Calculated properties

A substitutional Ag impurity at the Mg site (next to 1 Bi, 1 In and 10 Mg) in Mg14InBi (P-6m2, #187) (1 out of 42) was studied in SevenNet-l3i5 (machine-learned potential), where its ΔE_sub equals -0.31 eV.

In4Ga4P7As (Cm, #8) was studied in DFT (PBEsol), where its K0 equals 72 GPa.

Within TASK, a 2D form of ZrSSe (Pmn2_1, #31) (3-layer) is found to have an ionization energy of 6.34 eV.

Within DFT (PBEsol), a substitutional Te impurity at the As site (site 1 of 2) in Al3As2Sb (P6_3mc, #186) (1 out of 16) is found to have a theoretical widest gap in the density of states around EF of 0.412 eV and a theoretical HOMO-LUMO energy gap ΔEHL of 0.000 eV.

Within DFT (PBEsol), a neutral Ga-on-Zn antisite defect in Zn2Ga3Al6 (R-3m, #166) (periodic cell with 44 atoms) is found to have an average DOS within approximately ±0.4 eV of the Fermi level of 0.369 states/eV per atom.

Within MACE-MPA-0 (machine-learned potential), Nb substituting for Hf in HfTiGe (P4/nmm) (1 in 8) is found to have a ΔE_sub of 0.56 eV.

Within HSE06 hybrid DFT, Pd3AuSn(001) (C2/c, #15) (d_slab = 9.2 Å) is found to have an electron work function of 4.88 eV.

Within r2SCAN meta-GGA, a neutral Fe-on-Mn antisite defect in MnFe4Co3 (R-3m, #166) (periodic cell with 32 atoms) is found to have a mean outward displacement of first-shell atoms from the defect site of -0.025 Å and a greatest distance moved by any host atom of 0.038 Å.

Within HSE06 hybrid DFT, a neutral missing K atom (site 2 of 2) in K2SnHfSe4 (P2/m, #10) (vs. pure elements, 32 atoms/cell) (remark: doubtful: it includes the strain energy of another functional's geometry) is found to have a defect formation energy of 1.82 eV.

TiMo2 (Fd-3m, #227) was studied in SOGGA11, where its average DOS within approximately ±0.4 eV of the Fermi level equals 0.728 states/eV per atom.

A substitutional Ge impurity at the Bi site in ZnBi2O4 (C2/m, #12) (1 out of 8) was studied in HSE06 hybrid DFT (remark: doubtful: it includes the strain energy of another functional's geometry), where its ΔE_sub equals 0.23 eV.

The (100) surface of Ti3Au4 (I4/mmm) (6.7 Å film) was studied in PET-OMat-S (machine-learned potential), where its specific surface energy equals 1.75 J m⁻².